Task: estimate the RPBE on r2SCAN geometries result for K diffusion by exchange with a vacancy in Nb$_{4}$N$_{3}$ in I4/mmm, No. 139 (at a Nb lattice site with a paired Nb vacancy, rich limits bounded by the pure elements or by spontaneously forming vacancies, no competing compounds included) (remark: the same calculation in r2SCAN missed its lab check; diffusion in real samples may be far faster).
Answer: activation energy of diffusion with equilibrium vacancies (Nb-rich) 4.64 eV and activation energy of diffusion with equilibrium vacancies (N-rich) 3.26 eV

Q: What does optB86b-vdW on r2SCAN geometries give for La diffusion by exchange with a vacancy in palladium silicide in P-62m, No. 189 (at a Pd lattice site with a paired Pd vacancy, rich limits bounded by the pure elements or by spontaneously forming vacancies, no competing compounds included) (remark: the same calculation in r2SCAN missed its lab check; the whole cell distorts, so it may depend on the cell's size; diffusion in real samples may be far faster)?
A: The activation energy of diffusion with equilibrium vacancies (Pd-rich) is 2.42 eV and the activation energy of diffusion with equilibrium vacancies (Si-rich) is 1.41 eV.

Q: What does RPBE on r2SCAN geometries give for Sc diffusion by exchange with a vacancy in molybdenum phosphide in P-6m2, No. 187 (at a Mo lattice site with a paired Mo vacancy, rich limits bounded by the pure elements or by spontaneously forming vacancies, no competing compounds included) (remark: the same calculation in r2SCAN missed its lab check; a structure wasn't relaxed in its final electronic state; diffusion in real samples may be far faster)?
A: The activation energy of diffusion with equilibrium vacancies (Mo-rich) is 5.78 eV and the activation energy of diffusion with equilibrium vacancies (P-rich) is 4.52 eV.

Task: estimate the optB86b-vdW on r2SCAN geometries result for Cd diffusion by exchange with a vacancy in molybdenum monocarbide in P-6m2, No. 187 (at a Mo lattice site with a paired Mo vacancy, rich limits bounded by the pure elements or by spontaneously forming vacancies, no competing compounds included) (remark: the same calculation in r2SCAN missed its lab check; diffusion in real samples may be far faster).
Answer: activation energy of diffusion with equilibrium vacancies (Mo-rich) 8.86 eV and activation energy of diffusion with equilibrium vacancies (C-rich) 8.41 eV

Q: What does optB86b-vdW on r2SCAN geometries give for Pd diffusion by exchange with a vacancy in Mo$_{3}$Al in Pm-3n, No. 223 (at a Mo lattice site with a paired Mo vacancy, rich limits bounded by the pure elements or by spontaneously forming vacancies, no competing compounds included) (remark: the same calculation in r2SCAN missed its lab check; an upper bound; diffusion in real samples may be far faster)?
A: The activation energy of diffusion with equilibrium vacancies (Mo-rich) is 5.51 eV and the activation energy of diffusion with equilibrium vacancies (Al-rich) is 5.21 eV.

Q: What does r2SCAN give for Ru diffusion by exchange with a vacancy in niobium disilicide in P6$_{2}$22, No. 180 (at a Nb lattice site with a paired Nb vacancy, rich limits bounded by the pure elements or by spontaneously forming vacancies, no competing compounds included) (remark: this method missed its lab check; an upper bound; diffusion in real samples may be far faster)?
A: The activation energy of diffusion with equilibrium vacancies (Nb-rich) is 8.76 eV and the activation energy of diffusion with equilibrium vacancies (Si-rich) is 7.15 eV.